According to GFN1-xTB (tight binding), Zr2S3 (space group C2/m) (-2.25% uniaxial strain along [100]) has a cell volume per atom of 21.8 Å^3/atom.
At the r2SCAN meta-GGA level, Zr4Au4AlGa3 (space group P-43m) (+1% uniaxial deformation along [001]) shows a calculated energy band gap of 0.79 eV.
At the MS0 level, RbNbO3 (space group P4mm) shows a calculated Eg^dir of 3.049 eV.
According to HSE06 hybrid DFT, PbHg2ZnSe4 (space group Pm) (remark: doubtful) has a calculated Eg^dir of 0.774 eV.
At the HSE06 hybrid DFT level, Ti6C3S2 (space group C2/m) (biaxial ε∥ = -1%, (100) plane) shows a cell volume per atom of 12.8 Å^3/atom.
According to HISS+SOC, Ca2Pd4AgSb3 (space group P-4m2) has a calculated energy band gap of 0.00 eV.
According to PET-OMAD-S (machine-learned potential), Zr2In2C (space group R-3m) has an enthalpy of formation of -0.62 eV/atom.
At the HSE06+BSE level, NbNO2F6 (space group C2/m) (P = 1.5 GPa) shows an Eb^exc of the direct-exciton ground state of 3.014 eV, an optical gap (lowest bright exciton) of 4.354 eV and an index of refraction n at a wavelength of 589 nm accounting for electron-hole attraction of 1.673.
At the DFT (PBEsol) level, Ni2Co4Al3 (space group P-3m1) shows an elastic stiffness c13 of 86.13 GPa, an elastic stiffness c33 of 399.0 GPa, an elastic stiffness c44 of 46.63 GPa, a largest local magnetic moment (spin contribution) of 1.001 Bohr magnetons, a Poisson's ratio from the Hill-averaged bulk and shear moduli of 0.377 and a longitudinal sound velocity vl (polycrystalline) of 5.940 km/s.
At the GW (G₀W₀@r2SCAN) level, Pb3Zn2S2Te3 (space group Cm) shows a calculated Eg^dir of 1.215 eV.
According to LC-ωPBE, Cs2Ag2ZrSe4 (space group C2) has a calculated energy band gap of 5.45 eV.
At the r2SCAN0 level, Li2MgI4 (space group Cmmm) shows a calculated Eg^dir of 5.572 eV.
At the rVV10 level, C8H7NS2 (space group P21) shows an enthalpy of formation of -0.05 eV/atom.
At the HSE06 hybrid DFT level, Ga4AlInN6 (space group Cmmm) (-0.8% uniaxial strain along [001]) shows a cell volume per atom of 9.7 Å^3/atom.
According to EAM (force field), PtCu5Al4 (space group P3m1) has a K0 of 88 GPa.
According to HISS, TiNi3Au2 (space group Cmmm) (lattice parameters set to TiPd3Au2 values) has a density of states within about 0.2 eV of the Fermi energy of 0.347 states/eV per atom.